At the derived from the RPA on the spins' coupling (on r²SCAN+U's orbitals) level, SrV3O7 (space group Pmmn, no. 59) shows a RPA energy of the ferromagnetic state relative to the most stable antiparallel order of 9.1 meV per magnetic atom.